Computed values

orthorhombic InZn₂ in No. 59 was studied in r2SCAN+rVV10, where its density of states within about 0.2 eV of the Fermi level equals 0.324 states/eV per atom.
Within r2SCAN meta-GGA, cubic SnNiAgSc in No. 216 is found to have a resistivity at 300 K of 40 μΩ cm.